DFT results

Ba3Ta2VO9 (P-3m1), (0001) surface, ending in half a plane of V over Ba, from the bulk band edges / HSE06 hybrid DFT / electron affinity: 0.89 eV
(-1 1 2) triclinic ordered Hf0.75Ti0.25O2 surface (P-1, no. 2), terminated by 2 O, with 3 O beneath, from the bulk band edges / HSE06 hybrid DFT / electron affinity: 3.34 eV
(0 0 1) tetragonal ordered Mg0.25Cd0.25Zn0.5Se surface (I-42m, no. 121), terminated by a half-occupied layer of Zn, with 2 Se beneath, from the bulk band edges / r2SCAN+rVV10 / electron affinity: 4.03 eV
(1 0 -1) monoclinic Ba2GeSe2S2 surface (P2_1/m, no. 11), Ba-terminated, with S beneath, from the bulk band edges / r2SCAN+rVV10 / electron affinity: 2.06 eV
(1 3 0) orthorhombic BaFeN2 surface (Cmce, no. 64), Ba-terminated, with N, Fe, N and Ba beneath, from the bulk band edges / r2SCAN meta-GGA (remark: The ionisation energy lies outside the usual range, so it may be wrong) / electron affinity: 1.14 eV
(1 1 0) eulytite-type Bi4Ge3O12 surface, O-terminated, with a half-occupied layer of Bi, O and Ge beneath, from the bulk band edges / HSE06 hybrid DFT / electron affinity: 2.38 eV
(1 0 -1) monoclinic AgOCN surface (P2_1/m, no. 11), O-terminated, with C beneath, from the bulk band edges / HSE06 hybrid DFT / electron affinity: 2.17 eV
(1 0 0) monoclinic Cs4PbO3 surface (P2_1, no. 4), Cs-terminated, with Cs and O beneath, from the bulk band edges / r2SCAN+rVV10 / electron affinity: -0.44 eV